{"formula": "ring scission on Mo(110) (*cyclo[BBB] → *BBB)", "xc": "optB88-vdW//rev-vdW-DF2", "remark": "the same calculation in rev-vdW-DF2 missed its lab check", "forward barrier E_a,fwd, referenced to the adsorbed reactant [eV]": 0.09}
{"formula": "the reaction Ti(NH2)Cl* → Ti(NH2)* + Cl* on N/Ti-terminated TiN(100)", "xc": "rev-vdW-DF2", "remark": "this method missed its lab check", "forward barrier E_a,fwd, referenced to the adsorbed reactant [eV]": 1.62}
{"formula": "Mo(NH3)Cl* dissociation to Mo(NH3)* and Cl* on the Mo/N termination of β-Mo2N(001)", "xc": "rev-vdW-DF2", "remark": "this method missed its lab check", "forward barrier E_a,fwd, referenced to the adsorbed reactant [eV]": 0.23}
{"formula": "splitting of CHCHCHCHC* into CHCHCHC* + CH* on the mixed aluminum/nickel-terminated NiAl(110) surface", "xc": "r2SCAN+rVV10//rev-vdW-DF2", "remark": "the same calculation in rev-vdW-DF2 missed its lab check", "forward barrier E_a,fwd, referenced to the adsorbed reactant [eV]": 1.52}
{"formula": "Si3H8* → SiH3SiHSiH3* + H* on the Si-terminated NiSi2(111) surface", "xc": "RPBE//rev-vdW-DF2", "remark": "the reactant is unbound in this method, so this means little", "forward barrier E_a,fwd, referenced to the adsorbed reactant [eV]": 0.60}
{"formula": "splitting of adsorbed SiI into iodine and silicon adatoms on the NiSi(111) face with a mixed nickel and silicon termination", "xc": "rev-vdW-DF2", "remark": "this method missed its lab check", "forward barrier E_a,fwd, referenced to the adsorbed reactant [eV]": 0.32}
{"formula": "the reaction CH3C(CH2)CH3* → CH3C(CH2)CH2* + H* on Ru(10-15)", "xc": "RPBE//rev-vdW-DF2", "forward barrier E_a,fwd, referenced to the adsorbed reactant [eV]": 0.16, "apparent activation energy relative to the gas-phase reactant [eV]": -0.54}
{"formula": "loss of one H atom from adsorbed SiH3Cl to the Co/Si-terminated CoSi2(110) surface, leaving SiH2Cl* and H*", "xc": "r2SCAN+rVV10//rev-vdW-DF2", "remark": "the same calculation in rev-vdW-DF2 missed its lab check; it probably has a faster way to split; the saddle is mainly another motion than the bond's breaking", "forward barrier E_a,fwd, referenced to the adsorbed reactant [eV]": 0.08, "apparent activation energy relative to the gas-phase reactant [eV]": -0.43}
{"formula": "elementary step CCHCHCHCHC* → CCHCHCHCC* + H* on O-covered Ir(111) with 5.8 preadsorbed O atoms per nm²", "case": "1.03 nm² cell", "xc": "RPBE//rev-vdW-DF2", "remark": "the barrier may be too high, as the path starts above the reactants' lowest state", "forward barrier E_a,fwd, referenced to the adsorbed reactant [eV]": 1.97, "reverse barrier height, E_b,rev, from products at infinite separation on the surface [eV]": 1.38, "ΔE_TS relative to the clean surface (gas-phase reference for both) [eV]": 1.44}
{"formula": "H loss from cyclo[CCHCHCHCH]* to the surface, giving cyclo[CCCHCHCH]* + H*, on Al/Ir-terminated IrAl(110)", "xc": "optB88-vdW//rev-vdW-DF2", "remark": "the same calculation in rev-vdW-DF2 missed its lab check", "forward barrier E_a,fwd, referenced to the adsorbed reactant [eV]": 0.50}
{"formula": "the reaction AlHCl2* → AlHCl* + Cl* on Co(0001)", "xc": "optB88-vdW//rev-vdW-DF2", "remark": "the same calculation in rev-vdW-DF2 missed its lab check; a bond is so stretched that an adsorbate may be little more than its pieces; the path may not begin at the reactant's pose; the top lies below the separated reactants or products", "forward barrier E_a,fwd, referenced to the adsorbed reactant [eV]": -0.01}
{"formula": "MoOCl4* → MoOCl3* + Cl* on the Si-terminated Mo3Si(110) surface", "xc": "rev-vdW-DF2", "remark": "this method missed its lab check", "forward barrier E_a,fwd, referenced to the adsorbed reactant [eV]": 0.08, "apparent activation energy relative to the gas-phase reactant [eV]": -3.41}
{"formula": "the reaction SiClN(CH3)2* → SiN(CH3)2* + Cl* on Si-terminated Mo5Si3(110)", "xc": "optB88-vdW//rev-vdW-DF2", "remark": "the same calculation in rev-vdW-DF2 missed its lab check", "forward barrier E_a,fwd, referenced to the adsorbed reactant [eV]": 0.53}
{"formula": "SiCl2SiCl3* dissociation to SiCl3* and SiCl2* on the silicon-terminated (021) surface of C49-phase TiSi2 (a < c < b setting)", "xc": "r2SCAN+rVV10//rev-vdW-DF2", "remark": "the same calculation in rev-vdW-DF2 missed its lab check", "forward barrier E_a,fwd, referenced to the adsorbed reactant [eV]": 0.75}
{"formula": "reaction Mo(CH3C(CH2)(CH3)N)* → Mo* + CH3C(CH2)(CH3)N* on Mo/Si-terminated tetragonal MoSi2(110)", "xc": "rev-vdW-DF2", "remark": "this method missed its lab check; the saddle has no imaginary mode on a rigid slab", "forward barrier E_a,fwd, referenced to the adsorbed reactant [eV]": 1.05}
{"formula": "dissociation of adsorbed Rh(CH2CHCH2)(CO)2 into adsorbed Rh(CH2CHCH)(CO)2 and H on Rh(111)", "xc": "RPBE//rev-vdW-DF2", "forward barrier E_a,fwd, referenced to the adsorbed reactant [eV]": 1.21, "apparent activation energy relative to the gas-phase reactant [eV]": -0.42}